First-principles data

According to DFT (PBE), cubic Ti3AlB (space group Pm-3m, #221) has an atomic volume of 15.6 Å³ per atom.
According to DFT (PBE), monoclinic Be5Fe2Al4 (space group C2/m, #12) has a near-Fermi-level density of states (DOS, window half-width ≈ 0.4 eV) of 0.379 states/eV per atom.
According to DFT (PBEsol), tetragonal ordered Ga0.5Al0.5As0.25Sb0.75 (space group P-4m2, #115) has a calculated smallest direct gap of 0.543 eV.
At the DFT (LDA) level, wurtzite aluminium antimonide (biaxial ε_∥ = -1.5%, (10-10) plane) shows an energy difference ΔE with respect to the unstrained lattice of 4.797 meV/atom and a mean in-plane stress (negative in compression) of -1.828 GPa.
According to DFT (PBEsol), cubic Pb2FeTaO6 (lead ferrotantalate) (space group Fm-3m, #225) (+3% uniaxial deformation along [111]) (remark: not the ground state; doubtful: the cells may be in different spin or electronic states, so their differences needn't come from the stated change) has an energy difference ΔE with respect to the unstrained lattice of -1.057 meV/atom.
According to SevenNet-0 (machine-learned potential), NbMo (space group Pm-3m) has an atomic volume of 17.0 Å³ per atom.
According to DFT (r2SCAN), hexagonal Zr3C2 (space group P6_3/mmc, #194) has a unit-cell parameter a of 3.325 Å, a lattice parameter c of 16.59 Å, a volumetric mass density of 6.224 g/cm^3 and a mean nearest-neighbor separation of 2.275 Å.
At the DFT (LDA) level, NbTiCN (space group P3m1) (remark: doubtful: it includes the strain energy of another functional's geometry) shows an E_f of -1.03 eV atom⁻¹.